{"compound": "cubic AuInGa", "space_group": "F-43m, No. 216", "system": "Zn-on-In substitution, 1 in 8", "method": "DFT (PBE)", "remark": "doubtful", "density of states within about 0.4 eV of the Fermi level [states/eV per atom]": 0.305}
{"compound": "TiPtSe2Te2", "system": "Cl-on-Te substitution (next to 3 Ti) in a sheet, 1 in 8", "method": "DFT (PBEsol)", "density of states within about 0.4 eV of the Fermi level [states/eV per atom]": 0.523}
{"compound": "rock-salt VC", "space_group": "Fm-3m, No. 225", "system": "neutral vanadium vacancy, 32-atom cell", "method": "rev-vdW-DF2", "density of states within about 0.4 eV of the Fermi level [states/eV per atom]": 0.504}
{"compound": "rhombohedral InGaNSb", "space_group": "R3m, No. 160", "method": "DFT (PBE)", "density of states within about 0.4 eV of the Fermi level [states/eV per atom]": 0.231}
{"compound": "rhombohedral CaHfAs2", "space_group": "R-3m, No. 166", "system": "neutral O interstitial, under -0.5% of biaxial strain in the (0001) plane ({111} on the underlying cubic axes), 28-atom cell", "method": "DFT (PBE)", "density of states within about 0.4 eV of the Fermi level [states/eV per atom]": 0.181}
{"compound": "trigonal CoAg3Al6", "space_group": "P3m1, No. 156", "method": "LAK", "density of states within about 0.4 eV of the Fermi level [states/eV per atom]": 0.216}
{"compound": "TiSe2", "system": "Hf-on-Ti substitution in a sheet, 1 in 12", "method": "GFN1-xTB (tight binding)", "density of states within about 0.4 eV of the Fermi level [states/eV per atom]": 0.951}
{"compound": "Pt3NiAl6", "space_group": "P3m1", "method": "DFT (PBEsol)", "density of states within about 0.4 eV of the Fermi level [states/eV per atom]": 0.205}
{"compound": "orthorhombic MoReS4", "space_group": "Pmma, No. 51", "method": "optB88-vdW", "density of states within about 0.4 eV of the Fermi level [states/eV per atom]": 0.452}
{"compound": "tetragonal LiFeAs", "space_group": "P4/nmm, No. 129", "method": "DFT (PBEsol)", "remark": "doubtful", "density of states within about 0.4 eV of the Fermi level [states/eV per atom]": 0.608}
{"compound": "orthorhombic ordered In0.75Ga0.25Te0.75Se0.25", "space_group": "Immm, No. 71", "method": "WC", "density of states within about 0.4 eV of the Fermi level [states/eV per atom]": 0.400}
{"compound": "rhombohedral PtTe", "space_group": "R-3m, No. 166", "system": "Sb-on-Te substitution, 25% Sb", "method": "DFT (PBE)", "density of states within about 0.4 eV of the Fermi level [states/eV per atom]": 0.489}
{"compound": "rhombohedral Si3C", "space_group": "R3m, No. 160", "system": "B-on-C substitution, 11.1% B", "method": "DFT (r2SCAN)", "density of states within about 0.4 eV of the Fermi level [states/eV per atom]": 0.130}
{"compound": "trigonal Sn3CGe2", "space_group": "P3m1, No. 156", "system": "neutral Ge on the C site, 24-atom cell", "method": "DFT (LDA)", "density of states within about 0.4 eV of the Fermi level [states/eV per atom]": 0.147}
{"compound": "monoclinic SnPtTe4", "space_group": "P2/m, No. 10", "system": "neutral Te vacancy (next to 2 Pt and 1 Sn), 24-atom cell", "method": "optB88-vdW", "density of states within about 0.4 eV of the Fermi level [states/eV per atom]": 0.493}
{"compound": "trigonal ScAgGe", "space_group": "P31m, No. 157", "system": "neutral Ag on the Ge site (next to 3 Ag and 6 Sc), 27-atom cell", "method": "r2SCAN+D3(BJ)-ATM", "density of states within about 0.4 eV of the Fermi level [states/eV per atom]": 0.373}
{"compound": "hexagonal TiMoAlC", "space_group": "P-6m2, No. 187", "method": "DFT (LDA)", "density of states within about 0.4 eV of the Fermi level [states/eV per atom]": 0.477}
{"compound": "NaCl-type ZrP", "system": "neutral Zr vacancy, 32-atom cell", "method": "BLYP", "density of states within about 0.4 eV of the Fermi level [states/eV per atom]": 0.464}
{"compound": "orthorhombic Fe", "space_group": "Cmcm, No. 63", "system": "Co at a substitutional site, under +1.5% of biaxial strain in the (10-10) plane, 12.5% Co", "method": "PW91", "remark": "doubtful", "density of states within about 0.4 eV of the Fermi level [states/eV per atom]": 1.520}
{"compound": "ZrP2", "space_group": "Pnma", "system": "Nb substituting for Zr, 1 in 8", "method": "TPSS", "density of states within about 0.4 eV of the Fermi level [states/eV per atom]": 0.233}
{"compound": "trigonal Ag2CuAl3", "space_group": "P3m1, No. 156", "method": "DFT (LDA)", "density of states within about 0.4 eV of the Fermi level [states/eV per atom]": 0.316}
{"compound": "trigonal ordered W0.5Mo0.5Al5", "space_group": "P312, No. 149", "method": "optB88-vdW", "density of states within about 0.4 eV of the Fermi level [states/eV per atom]": 0.186}
{"compound": "Cs4Au7Sn2", "space_group": "R-3m", "method": "DFT (PBEsol)", "density of states within about 0.4 eV of the Fermi level [states/eV per atom]": 0.263}
{"compound": "trigonal Ti3VAl2C2", "space_group": "P3m1, No. 156", "method": "DFT (r2SCAN)", "density of states within about 0.4 eV of the Fermi level [states/eV per atom]": 0.422}
{"compound": "cubic Mg2AgZn", "space_group": "Fm-3m, No. 225", "system": "Cd-on-Ag substitution, 1 in 8", "method": "DFT (r2SCAN)", "density of states within about 0.4 eV of the Fermi level [states/eV per atom]": 0.273}
{"compound": "orthorhombic CoTe2", "system": "Ni-on-Co substitution, 12.5% Ni", "method": "DFT (PBE)", "density of states within about 0.4 eV of the Fermi level [states/eV per atom]": 0.739, "largest spin moment on one atom [μB]": 0.003}
{"compound": "Zr2InC MAX phase", "system": "Zn-on-In substitution, 1 in 8", "method": "DFT (LDA)", "density of states within about 0.4 eV of the Fermi level [states/eV per atom]": 0.409}
{"compound": "W3MoSi8", "space_group": "P2/m", "system": "Mn substituting for W (site 1 of 2), 1 in 6", "method": "DFT (PBEsol)", "density of states within about 0.4 eV of the Fermi level [states/eV per atom]": 0.174, "spin polarisation near the Fermi level [%]": 18.10, "net spin moment of the cell [μB]": 0.665, "largest spin moment on one atom [μB]": 0.694}
{"compound": "antifluorite Mg2Pb", "method": "BLYP", "remark": "doubtful", "density of states within about 0.4 eV of the Fermi level [states/eV per atom]": 0.112}
{"compound": "C14 Be2Cr", "method": "DFT (LDA)", "remark": "doubtful", "density of states within about 0.4 eV of the Fermi level [states/eV per atom]": 0.388}
{"compound": "rhombohedral InGaSe3", "space_group": "R3c, No. 161", "method": "DFT (PBE)", "density of states within about 0.4 eV of the Fermi level [states/eV per atom]": 0.055}
{"compound": "rhombohedral TiTaCN", "space_group": "R3m, No. 160", "system": "O-on-N substitution, 14.3% O", "method": "DFT (r2SCAN)", "remark": "doubtful: the average over energy may be far from the value at the Fermi level itself, and can even change the other way", "density of states within about 0.4 eV of the Fermi level [states/eV per atom]": 0.330}